{"formula": "CaGaAl2", "sg": "#62", "xc": "HSE", "calculated band gap [eV]": 0.00}
{"formula": "marcasite FeS2", "case": "(100) surface, 8.8 Å thick film", "xc": "rSCAN", "calculated band gap [eV]": 0.00}
{"formula": "InBiO2", "sg": "P63/mmc", "case": "(10-10) surface, 5.8 Å film", "xc": "HSE", "calculated band gap [eV]": 0.00}
{"formula": "AgSnInSe3", "sg": "Cmcm", "case": "(010) surface, 13.4 Å film", "xc": "HSE", "calculated band gap [eV]": 1.76}
{"formula": "Fe5Pt2Ni5", "sg": "#12", "xc": "r²SCAN", "calculated band gap [eV]": 0.00}
{"formula": "CuGaSn", "sg": "R-3m", "xc": "HSE", "calculated band gap [eV]": 0.00}
{"formula": "Hf2ZrV2Se10", "sg": "#12", "case": "nanosheet, layer number N = 1", "xc": "PBEsol+DMFT", "calculated band gap [eV]": 0.00}
{"formula": "Cr4SnS8", "sg": "#216", "case": "(001) surface, 5.0 Å thick film", "xc": "HSE", "calculated band gap [eV]": 1.16}
{"formula": "BaCuSeF", "sg": "#129", "case": "(100) surface, 4.2 Å thick film", "xc": "LDA", "calculated band gap [eV]": 1.29, "expt.": "BaCuSeF (P4/nmm): band gap 3.0 eV (298 K, bulk, undoped)"}
{"formula": "SiGeSb2Se6", "sg": "R3", "xc": "HSE12", "calculated band gap [eV]": 0.98}
{"formula": "Pb2Bi2S5", "sg": "#164", "case": "nanosheet, layer number N = 1", "xc": "HSE12", "calculated band gap [eV]": 1.55}
{"formula": "Ti4Pt2Si3Ge", "sg": "#38", "xc": "PBEsol+DMFT", "calculated band gap [eV]": 0.00}
{"formula": "Co2Ge", "sg": "Pnma", "case": "(100) surface, 7.4 Å film", "xc": "HSE", "calculated band gap [eV]": 0.00, "expt.": "bulk Co2Ge (hexagonal, P63/mmc): band gap 0 eV (metallic, no gap)"}
{"formula": "CuCd2GaS4", "sg": "#8", "case": "(010) surface, 5.8 Å thick film", "xc": "HSE03", "calculated band gap [eV]": 1.66}
{"formula": "PbFAt", "sg": "P4/nmm", "case": "sheet, 1 layer", "xc": "HSE", "calculated band gap [eV]": 2.51}
{"formula": "KAgO2", "sg": "#63", "xc": "AM05", "calculated band gap [eV]": 0.90}